Computed values

formula & symmetry & theory & root mean square displacement (RMSD) of N along the crystallographic a axis at 298 K [Å] & RMS atomic displacement (N, b axis, 298 K) [Å] & u_rms,∥c(N, 298 K) [Å] \\
\hline
Ba3Ga2N4 (barium gallium nitride) & Pnna, #52 & r²SCAN & 0.110 & 0.088 & 0.108 \\